Computed values

Calculations on Pnma SrHfO3(010) on Pm-3m RuAl(100) with r2SCAN+rVV10 (remark: this method missed its lab check) yield a bulk-crystal DC dielectric constant of the film material in the thickness direction of 29.0 and an optical dielectric constant of the film's bulk crystal along the film normal of 4.09. Calculations on Fm-3m ZrO2(110) on Fm-3m Ni(110) with r2SCAN+rVV10 (remark: this method missed its lab check) yield a bulk-crystal DC dielectric constant of the film material in the thickness direction of 37.8 and an optical dielectric constant of the film's bulk crystal along the film normal of 5.33. With r2SCAN+rVV10, we obtain for the ferroelectric orthorhombic ZrO2(110)/cubic NiAl(110) interface (remark: this method missed its lab check) a bulk-crystal DC dielectric constant of the film material in the thickness direction of 24.4 and an optical dielectric constant of the film's bulk crystal along the film normal of 5.11. Calculations on the X1-La2SiO5(010)/fcc Pd(111) interface with r2SCAN+rVV10 (remark: this method missed its lab check) yield a bulk-crystal DC dielectric constant of the film material in the thickness direction of 14.5 and an optical dielectric constant of the film's bulk crystal along the film normal of 3.65. With r2SCAN+rVV10, we obtain for the monoclinic ScAl3N4(010)/hexagonal MoN(11-20) interface (remark: this method missed its lab check) a bulk-crystal DC dielectric constant of the film material in the thickness direction of 9.08 and an optical dielectric constant of the film's bulk crystal along the film normal of 4.82. With r2SCAN+rVV10, we obtain for the orthorhombic Si2CN4(100)/cubic NiAl(110) interface (remark: this method missed its lab check) a bulk-crystal DC dielectric constant of the film material in the thickness direction of 5.17 and an optical dielectric constant of the film's bulk crystal along the film normal of 2.85. With r2SCAN+rVV10, we obtain for the tetragonal TeO2(101)/fcc Au(100) interface (remark: this method missed its lab check) a bulk-crystal DC dielectric constant of the film material in the thickness direction of 21.9 and an optical dielectric constant of the film's bulk crystal along the film normal of 5.22. Calculations on the tetragonal LaOBr(001)/hexagonal WN(10-10) interface with r2SCAN+rVV10 (remark: this method missed its lab check) yield a bulk-crystal DC dielectric constant of the film material in the thickness direction of 11.1 and an optical dielectric constant of the film's bulk crystal along the film normal of 4.27. With r2SCAN+rVV10, we obtain for the rhombohedral YOF(0001)/cubic HfN(100) interface (remark: this method missed its lab check) a bulk-crystal DC dielectric constant of the film material in the thickness direction of 11.3 and an optical dielectric constant of the film's bulk crystal along the film normal of 3.11. With r2SCAN+rVV10, we obtain for Fm-3m BaF2(111) on monolayer WS2 (remark: this method missed its lab check) a bulk-crystal DC dielectric constant of the film material in the thickness direction of 7.33 and an optical dielectric constant of the film's bulk crystal along the film normal of 2.30.